formula, symmetry, case, method, remark, result
SnPtS4, P-3m1, ε_biax = +2.25% in the (0001) plane, PET-OMAD-S+D3(BJ) (machine-learned potential), doubtful: it relaxed to a cell whose proportions differ from the given one's by over 8%, E(ε) − E(0) 8.811 meV per atom; half-trace of the in-plane stress tensor (compression negative) 3.511 GPa
CdZnS2, P-4m2, -3% biaxial strain in the (001) plane, PET-MAD-S 1.6 (machine-learned potential), -, E(ε) − E(0) 8.332 meV per atom; half-trace of the in-plane stress tensor (compression negative) -2.079 GPa
Ti2NbN3, Immm, +2% biaxial (100) strain at constant perpendicular cell length, PET-MAD-S 1.6 (machine-learned potential), -, E(ε) − E(0) 14.66 meV per atom; half-trace of the in-plane stress tensor (compression negative) 11.18 GPa
HfSnS4, -, "ultrathin sheet, +4.5% uniaxial strain along the shortest lattice vector, other dimensions fixed", PBEsol, -, "E(ε) − E(0) 16.92 meV per atom; σ_2D (uniaxial, tensile positive) 3.092 N/m"
Cu3AgBr4, P-43m, +1% biaxial strain in the (001) plane, GFN1-xTB (tight binding), -, E(ε) − E(0) 0.491 meV per atom; half-trace of the in-plane stress tensor (compression negative) 0.299 GPa
Ti5Mo2C3N4, Imm2, +3% biaxial (100) strain at constant perpendicular cell length, PET-OMAD-S (machine-learned potential), -, E(ε) − E(0) 32.98 meV per atom; half-trace of the in-plane stress tensor (compression negative) 17.11 GPa
YScSi2O7, C2, +1.8% shear deformation between [010] and [100], PBEsol, -, E(ε) − E(0) 0.732 meV per atom; shear stress 1.046 GPa
RuPd4AlI2, -, "ultrathin sheet, in-plane ε_xx = ε_yy = +3%", CHGNet 0.3.0 (machine-learned potential), -, E(ε) − E(0) 7.900 meV per atom; mean in-plane stress (σ_xx + σ_yy)/2 (negative in compression) 1.677 N/m